Computed values

[HSE06@PBE] 2H-ZnSe, neutral H in an interstitial position, 36 atoms per supercell: calculated HOMO-LUMO gap = 1.276 eV, total spin magnetic moment of the cell = 1 μ_B, maximum spin magnetic moment on a single atom = 0.153 μ_B
[PBE+U] Cu2InGaO4 (space group P-6m2), N atom occupying an O lattice site (site 4 of 4), 1 of 24 replaced: calculated HOMO-LUMO gap = 0.000 eV
[GFN1-xTB (tight binding)] zinc blende Si0.5Ge0.5, C atom occupying a Ge lattice site, dopant: C, 12.5%: calculated HOMO-LUMO gap = 0.000 eV
[PBE+D3(BJ)] α-Bi2Se3: calculated HOMO-LUMO gap = 0.150 eV
[PBE] Cd3S2Se (space group C2), Bi substituting for Se, 1 in 4 (remark: doubtful: the moment doesn't fit the electron count, so bands are partly filled on this k-mesh): calculated HOMO-LUMO gap = 0.000 eV
[PBEsol] ordered Hg0.5Zn0.5Te (space group R3m), neutral Zn monovacancy, 28 atoms per supercell: calculated HOMO-LUMO gap = 0.000 eV, calculated max. energy gap near EF = 0.263 eV
[PBE+D3(BJ)] SrGe2 (space group P-3m1), neutral N in an interstitial position, 27 atoms per supercell: calculated HOMO-LUMO gap = 0.000 eV
[r2SCAN] Ga2AlAs2Sb (space group P3m1), Zn substituting for Ga (next to 1 As and 3 Sb), 5.56% Zn: calculated HOMO-LUMO gap = 0.000 eV
[rVV10] hexagonal GeSb4Te7, Pb atom occupying a Sb lattice site (site 2 of 2), 1 of 16 replaced: calculated HOMO-LUMO gap = 0.000 eV
[HSE03] ordered MoS1.5Te0.5 (space group P3m1), neutral Mo interstitial, 24 atoms per supercell (remark: doubtful: the cells may differ in a second way, such as a distortion that only some of them made, so their differences needn't come from the stated change): calculated HOMO-LUMO gap = 0.000 eV, total spin magnetic moment of the cell = 0.500 μ_B, maximum spin magnetic moment on a single atom = 0.140 μ_B
[vdW-DF-C09] ordered W0.5Mo0.5S2 (space group P-6m2), neutral S monovacancy (next to 3 Mo), 24 atoms per supercell: calculated HOMO-LUMO gap = 0.133 eV
[AM05] ordered Ge0.875Si0.125 (space group R3m): calculated HOMO-LUMO gap = 0.147 eV
[WC] wurtzite HgS: calculated HOMO-LUMO gap = 0.000 eV
[PBEsol] wurtzite CdO, neutral Cd monovacancy, 36 atoms per supercell (remark: doubtful: the moment doesn't fit the electron count, so bands are partly filled on this k-mesh): calculated HOMO-LUMO gap = 0.000 eV
[PBE] SC16 AlAs, neutral As monovacancy, 32 atoms per supercell: calculated HOMO-LUMO gap = 0.000 eV
[r2SCAN] InGa2Al2N5 (space group R3m), O substituting for N (next to 3 Al and 1 Ga), 20% O: calculated HOMO-LUMO gap = 0.000 eV
[LDA] Ga3As2Sb (space group P3m1), neutral Ga vacancy (site 2 of 6), 36-atom cell (remark: doubtful: the moment doesn't fit the electron count, so bands are partly filled on this k-mesh): calculated HOMO-LUMO gap = 0.000 eV
[r2SCAN] HfSiC2 (space group P3m1), P substituting for C (site 3 of 6), 5.56% P: calculated HOMO-LUMO gap = 0.000 eV
[HSE06] CuSnF6 (space group P-1), Pb atom occupying a Sn lattice site, 1 of 4 replaced: calculated HOMO-LUMO gap = 3.023 eV, total spin magnetic moment of the cell = 4 μ_B, maximum spin magnetic moment on a single atom = 0.860 μ_B
[PBE+D3(BJ)] ordered Mg0.6Zn0.4O (space group R-3m), neutral Mg monovacancy (site 1 of 2), 40 atoms per supercell: calculated HOMO-LUMO gap = 0.000 eV
[PBE+D3(BJ)] ordered W0.25Mo0.75S2 (space group Pmm2), neutral Mo monovacancy (site 3 of 3), 24 atoms per supercell (remark: doubtful: the moment doesn't fit the electron count, so bands are partly filled on this k-mesh): calculated HOMO-LUMO gap = 0.000 eV
[B3LYP] Mg3ZnO4 (space group Cmmm), neutral Zn vacancy, 32-atom cell: calculated HOMO-LUMO gap = 0.000 eV, total spin magnetic moment of the cell = 2 μ_B, maximum spin magnetic moment on a single atom = 0.236 μ_B
[LDA] ordered In0.75Ga0.25N (space group P3m1), S atom occupying a N lattice site (site 2 of 4), 1 of 16 replaced: calculated HOMO-LUMO gap = 0.000 eV
[r2SCAN] SnSi5 (space group Imm2), Al atom occupying a Si lattice site (next to 4 Si), dopant: Al, 4%: calculated HOMO-LUMO gap = 0.000 eV